Computed values

| compound | space group | system | functional | remark | result |
|---|---|---|---|---|---|
| amorphous In-Ga-Zn oxide (In:Ga:Zn = 3:1:2) | - | Zn atom (bonded to 4 O at 1.93 to 2.12 Å), defect-free, quenched sample 2 | r²SCAN | such values missed their lab check; a learned potential made the glass; the sign means little, as η is near 1 | C_Q(⁶⁷Zn) 19.6 MHz; asymmetry parameter of the nuclear quadrupole interaction 0.93 |
| amorphous InGaZnO4 of low density (4.75 g/cm³) | - | O atom (bonded to 2 Ga and 1 Zn; 3.77 Å from the defect) at an O vacancy (charge +2; the missing O was bonded to 1 In, 1 Ga and 1 Zn; nearest metals Zn at 2.0 Å, In at 2.3 Å, Ga at 2.9 Å, Zn at 3.2 Å and Ga at 3.3 Å) | r²SCAN | such values missed their lab check; a learned potential made the glass | ¹⁷O quadrupolar coupling constant C_Q 5.61 MHz; asymmetry parameter of the nuclear quadrupole interaction 0.60 |
| magnesium and titanium co-doped AlN, hexagonal BN-like polymorph with planarity enforced, 4.17% and 4.17% of cation sites respectively | - | stress-free, one quasi-random Al44Mg2Ti2N48 cell | PBEsol | not checked against measurements | energy referenced to the wurtzite polymorph 144.2 meV per formula unit |
| gas-phase reaction GaMe2(acac) → GaMe(acac) + Me | - | acac: acetylacetonato | a collision-limit estimate on r2SCAN-D4//PBE0-D3(BJ) | not checked against measurements | log10(k∞,max/s⁻¹) at 200 °C -15.0; log10(k∞,max/s⁻¹) at 300 °C -9.2; log10(k∞,max/s⁻¹) at 400 °C -5.0 |
| W in place of one Cu atom 3.6 Å below the Cu(100) surface | - | - | rev-vdW-DF2 | - | z(W) − z(top atoms of clean surface) -3.55 Å; displacement Δr of W from its nominal lattice site 0.00 Å; W–Cu NN distance 2.57 Å; atoms-in-molecules (AIM) charge of tungsten 0.51 e; largest host-lattice atomic displacement u_max 0.11 Å |
| OH-terminated amorphous SiO2 (4.1 OH nm⁻²) | - | reaction O-H* + Ru(dmbd)(CO)3 → O-Ru(CO)3(dmbd·H)* (Ru(dmbd)(CO)3 = tricarbonyl(2,3-dimethylbutadiene)ruthenium) at a full inhibitor layer of bis(dimethylamino)dimethylsilane (bound by SiMe2(NMe2)2 + H* → SiC4H12N* + C2H7N; 2.1 per nm²), 1.45 nm² cell | r2SCAN+rVV10 | one patch of a glass that a learned potential made; the slab has a lower form | d_TS(H–C), reacting atoms 1.45 Å; d_TS(Ru–O), reacting atoms 2.20 Å; d_TS(O–H), reacting atoms 1.25 Å; d_TS(Ru–C), reacting atoms 2.29 Å |
| CH2OH on EtCp-precovered Ru(0001) (1.3 EtCp/nm²) | - | 1.59 nm² cell | rev-vdW-DF2 | - | net atoms-in-molecules (AIM) charge of the adsorbate -0.31 e; ΔΦ_ads -0.18 eV; upper end of the adsorbate's harmonic vibrational spectrum 3420 1/cm |
| H–Ge(100)-2×1 (two H per dimer, one on each Ge) | - | ordered monolayer of the alkene C13H26 (Ge-H* + R-CH=CH2 → Ge-CH2CH2R*, R = undecyl), 3.13 molecules per nm², 1 per cell | rev-vdW-DF2 | - | number of tail bonds in the gauche conformation 0 per cell; number of adsorbate–surface bonds averaged over the molecules 1 per molecule; C(molecule)–Ge(surface) bond length 2.00 Å |
| monoclinic hafnium zirconate | Pc | V_{O}-N_{O} complex, polar orthorhombic phase, Hf and Zr in alternate (001) planes, charge +3, at a 3-fold site of O, C1 symmetry, local vibrational mode: the only one, mainly a stretch of O-N | PBEsol at r2SCAN's lattice | its lab check passed, but had no case like this; may lie within the host's longitudinal optical band | harmonic vibrational frequency 841 1/cm |
| gas-phase reaction GaH2Me → GaH + CH4 | - | - | ωB97M(2)//PBE0-D3(BJ) | not checked against measurements | ΔH_rxn at 298 K 48.2 kJ/mol |
| Mo (110), bare | - | reaction SiMe3(NHSiMe3) → C6H18NSi2* + H* (by C-H scission; SiMe3(NHSiMe3) = hexamethyldisilazane), 1.12 nm² cell, gas at 10 Pa | transition-state theory on optB88-vdW//r2SCAN+rVV10 | r2SCAN+rVV10 missed its lab check on sticking probabilities; assumes that the H is carried off; with estimated vibrations | log10 of the net turnover frequency in s⁻¹ at 150 °C, neglecting competing reactions 3.8; log10 of the net turnover frequency in s⁻¹ at 250 °C, neglecting competing reactions 2.7; log10 of the net turnover frequency in s⁻¹ at 350 °C, neglecting competing reactions 2.0; log10 of the net turnover frequency in s⁻¹ at 450 °C, neglecting competing reactions 1.5 |
| wurtzite GaN co-doped with Zn (8.33% of cation sites) and Hf (8.33% of cation sites) | - | stress-free, one quasi-random Ga40Zn4Hf4N48 cell, single domain | PBEsol | the same calculation in r2SCAN+rVV10 missed its lab check | piezoelectric charge constant d33 5.1 pm/V; piezoelectric charge constant d31 -2.3 pm/V; piezoelectric charge constant d15 -3.4 pm/V; clamped-film piezoelectric coefficient d33,f along c 3.63 pm/V |
| Si(CH3)3–OSiH3 + H3PO4·H3O⁺ (aqueous Si–O cleavage, low-k OSG cluster model) | - | 3 further explicit waters, etchant at 1 mol/L, its parts already together, direct path with no adduct | ωB97M-V/C-PCM//B3LYP-D4 | this method missed its lab check | free energy of the pre-reaction complex with respect to the isolated reactants at 25 °C 29.6 kJ/mol; Gibbs free energy of the transition state (Si–O formation, Si–O cleavage and 2 H transfers) relative to the separated reactants at 25 °C 85.8 kJ/mol; Gibbs free energy of the product complex relative to the separated reactants at 25 °C 27.3 kJ/mol |
| W (110), bare | - | reaction HfCp(NMe2)3 → C11H22HfN3* + H* (by C-H scission; HfCp(NMe2)3 = (cyclopentadienyl)tris(dimethylamido)hafnium) at a full inhibitor layer of acetic acid (bound by AcOH → C2H3O2* + ½ H2; 7.4 per nm²), less one molecule per cell,, 1.48 nm² cell | r2SCAN+rVV10 | not checked against measurements; a product has no bond to the surface, and might desorb | reaction energy with the products still adsorbed, referenced to the separated reactants 0.50 eV |
| surface reaction IrO2_ads → IrO_ads + O_ads on single-crystal Ir(111) | - | - | rev-vdW-DF2 | this method puts whole depositions too far uphill | energy change of the surface reaction, each species adsorbed on its own -0.39 eV |
| 4H-SiC | P63mc | Ge migration by the vacancy mechanism, path: the lowest for long-range travel, on Si's site, paired with a vacancy of Si, charge 0 | PBEsol | the pair may not be bound; not checked against measurements | migration barrier 5.33 eV |
| OH-terminated amorphous HfO2 (6.7 OH nm⁻²) | - | tetrakis(tert-butoxo)hafnium adsorbed on a full inhibitor layer of acetic acid (bound by AcOH + OH* → C2H3O2* + H2O; 6.7 per nm²), 1.19 nm² cell | transition-state theory on ωB97M-V//r2SCAN+rVV10 | not checked against measurements; crowded by its periodic images; one patch of a glass that a learned potential made; with estimated vibrations | Arrhenius activation energy for molecular desorption (250 °C) 1.46 eV; base-10 logarithm of the rate constant for desorption of the intact molecule in s⁻¹ at 150 °C 7.8; base-10 logarithm of the rate constant for desorption of the intact molecule in s⁻¹ at 250 °C 11.1 |
| hydroxylated m-ZrO2(-111) with 4.5 bridging OH/nm² | - | reaction [C4H10O3P]H* + Hf(NMe2)4 → [C4H10O3P]Hf(NMe2)3* + HNMe2 (Hf(NMe2)4 = tetrakis(dimethylamido)hafnium) at a full inhibitor layer of butylphosphonic acid (bound by BuPO3H2 + OH* → PC4H10O3* + H2O; 4.5 per nm²), less one molecule per cell,, 1.33 nm² cell | rev-vdW-DF2//r2SCAN+rVV10 | not checked against measurements; the reference layer relaxed to a lower form; the top may be a constrained point on the way into the layer | ΔE_TS (vs. separated reactants) -0.61 eV |
| the gas-phase reaction AlH2I → AlH2 + I | - | - | a collision-limit estimate on CCSD(T)//PBE0-D3(BJ) | not checked against measurements | log10(k∞,max/s⁻¹) at 200 °C -22.6; log10(k∞,max/s⁻¹) at 300 °C -15.9; log10(k∞,max/s⁻¹) at 400 °C -11.1 |
| AlH(CH3)I/Al3Ti(110) (Al-terminated) | - | - | RPBE//rev-vdW-DF2 | the same calculation in rev-vdW-DF2 missed its lab check | ΔE_ads (negative for stable adsorption) -1.21 eV; E_form using solid Al and CH4, HI and H2 gases as references -1.11 eV |
| SiHCl2(a) → SiHCl(a) + Cl(a) step on the C49-TiSi2(021) slab terminated by Si (bulk cell with a < c < b) | - | - | RPBE//rev-vdW-DF2 | not checked against measurements | energy change of the surface reaction, each species adsorbed on its own -0.38 eV |
| the gas-phase reaction In(NMe2)2 → In(NMe2) + NMe2 | - | - | a collision-limit estimate on PBE0-D3(BJ) | not checked against measurements; at the collision or kT/h limit | log10(k∞,max/s⁻¹) at 400 °C 13.1 |
| decomposition of Ni(CO)4* to Ni(CO)3* + CO* on the (110) face of NiAl terminated by both aluminum and nickel and carrying 12.8 Al adatoms per square nanometer | - | 0.94 nm² cell | harmonic transition-state theory on RPBE//rev-vdW-DF2 | the saddle has no imaginary mode on a rigid slab; the surface itself rearranges; may be too fast, as any rise to the separated fragments isn't counted | log10 of the fraction of gas-phase collisions with the surface that lead to reaction at 300 °C -21.5 |
| surface step CH2C(C)CCH(ads) → CH2CC(ads) + CHC(ads) on CsCl-structured RuSi(110) with mixed Ru/Si termination | - | - | r2SCAN+rVV10//rev-vdW-DF2 | not checked against measurements | energy change of the surface reaction, each species adsorbed on its own 0.21 eV |
| oxidative attack of H2O2 in water on the Si–Si bond of SiH2-Si at a (100)-type edge of the hydrogen-terminated Si10 cage model of silicon | - | 3 further explicit waters, etchant at 1 mol/L, multistep oxidation | ωB97M-V/SMD//B3LYP-D4 | this method missed its lab check; a lower path may exist | overall free-energy barrier ΔG‡ (25 °C, largest climb from the reactants or any earlier minimum) 129.2 kJ/mol; lg(k/s⁻¹) per bond from Eyring theory at 25 °C and c(etchant) = 1 mol/L -9.8; common logarithm of the per-bond second-order rate constant k_2 in L mol⁻¹ s⁻¹ (Eyring theory, 25 °C, infinite dilution) -9.8 |
| HCl + Hf(OH)3(NH2) → NH3 + HfCl(OH)3 (in water) | - | undissociated molecules at 1 mol/L in pure water, no explicit solvent | LC-ωPBE-D3(BJ)/SMD//B3LYP-D4 | checked against only a few measurements | free energy of reaction ΔG_r (T = 25 °C) -119.9 kJ/mol |
| CH3I adsorbed on Si-terminated tetragonal MoSi2(112) | - | - | rev-vdW-DF2 | - | shortest I-Si distance (adsorbate I, surface Si) 2.98 Å; maximum C-H bond length within the adsorbate 1.10 Å; d(C–I) in the adsorbate 2.16 Å |
| gas-phase dissociative ionization e⁻ + Zn(CH2SiMe3)Cl → ZnCl⁺ + CH2SiMe3 + 2 e⁻ | - | - | ωB97M-V//ωB97X-D3(BJ) | not checked against measurements | minimum energy thermochemically required for the reaction at 0 K 12.13 eV |
| gas-phase dissociative ionization e⁻ + GeCl2(OEt) → GeCl2⁺ + OEt + 2 e⁻ | - | - | r2SCAN-D4//ωB97X-D3(BJ) | not checked against measurements; a structure keeps a stray imaginary mode | minimum energy thermochemically required for the reaction at 0 K 11.69 eV |
| stack of HfO2 (monoclinic, (010) orientation) between TiN(001) electrodes with its oxygen content raised by 7.5 atoms/nm² | - | Hf atom (bonded to 8 O at 2.08 to 2.38 Å; 3.2 Å into the monoclinic HfO2(010) from the electrode's outer plane) in a stack | LAK ΔSCF on r2SCAN geometries | atoms' shifts narrowly missed their lab check; one small model of the interface; the shift's zero is unsure by a few tenths of an eV; the frozen core made Hf's shifts 21% too large in test molecules | E_B − ⟨E_B⟩ for Hf 4f (average taken in monoclinic HfO2(010), 3–5.5 Å from the metal) 0.26 eV |
| substrate-free SnO2 film (tetragonal rutile, P42/mnm) with (101) orientation and 6 layers of cations | - | bare | one-shot HSE06 on r2SCAN+rVV10 orbitals and geometries | not checked against measurements; a one-shot gap may be too wide; the k-mesh can miss a band edge | electron affinity E_vac − E_C (avg. of both sides) 6.02 eV; calculated band gap (counting any surface states) 2.37 eV |
| single gas-phase pair of neutral Ar and La atoms | - | lowest electronic state found, relative to the separate atoms | scalar-relativistic PBE0 | not checked against measurements | interaction potential at an internuclear distance of 0.25 Å 10369.0 eV; interaction potential at an internuclear distance of 0.3 Å 6733.0 eV; interaction potential at an internuclear distance of 0.35 Å 4535.1 eV; interaction potential at an internuclear distance of 0.4 Å 3188.1 eV; interaction potential at an internuclear distance of 0.45 Å 2323.1 eV; interaction potential at an internuclear distance of 0.5 Å 1733.0 eV |